Computed values

r²SCAN+rVV10 predicts that La₇CuBr₁₂ [No. 148] has a states at the Fermi level of 0.40 per eV per atom. DFT (r2SCAN) gives RhCuAgZn [No. 216] a states at the Fermi level of 0.23 per eV per atom. DFT (r2SCAN) predicts that LiAcPt2Ge2 [P-3m1] has a states at the Fermi level of 0.55 per eV per atom. DFT (r2SCAN) gives CaHgSn [No. 186] a states at the Fermi level of 0.12 per eV per atom. DFT (r2SCAN) gives Zr₆SnBi₂ [No. 189] a states at the Fermi level of 0.27 per eV per atom. DFT (r2SCAN) predicts that Sc₆PtZn₃ [No. 11] has a states at the Fermi level of 0.66 per eV per atom. DFT (r2SCAN) predicts that V₅Mn [No. 65] has a states at the Fermi level of 1.03 per eV per atom. DFT (r2SCAN) gives Mg₃Ag₂Au₂ [No. 12] a states at the Fermi level of 0.27 per eV per atom.